First-principles data

bare Pt(111) slab, one impact of a neutral 6.8 eV Xe atom, incident axis tilted 30° from the surface normal, two top-layer Pt atoms 0.97 and 1.60 Å off axis, slab T = 0 K, depth from the top host atom (+ below, − above); r2SCAN molecular dynamics (remark: one trajectory, not a mean); ΔPE at 357.1 fs 1.45 eV
bare Si(100), with buckled dimers (p(2×2)), one impact of a neutral 5 eV Cl atom, incident along the normal, on a line that passes 1.79 Å from Si at the top and 0.84 Å from Si 1.4 Å below the top, slab at 0 K, depths below the host's highest atom, negative above it; r2SCAN molecular dynamics (remark: one trajectory, not a mean); ΔPE at 59.3 fs -0.90 eV; ΔPE at 80.6 fs -0.29 eV; ΔPE at 109.8 fs 2.40 eV; ΔPE at 151.8 fs 3.06 eV; ΔPE at 193.8 fs 1.17 eV; ΔPE at 235.8 fs 0.14 eV
bare W(110) slab, one impact of a neutral 5 eV H atom, 0° off normal, aimed 0.1 Å from the uppermost W, initial line of flight 0.10 Å from top W and 1.48 Å from W at depth 2.1 Å, T_sub = 0 K, depth w.r.t. the uppermost host atom (+ below, − above); r2SCAN molecular dynamics (remark: one trajectory, not a mean; leaves out the loss to the electrons, which may be larger); ΔPE at 10.5 fs -1.05 eV; ΔPE at 50.5 fs 0.06 eV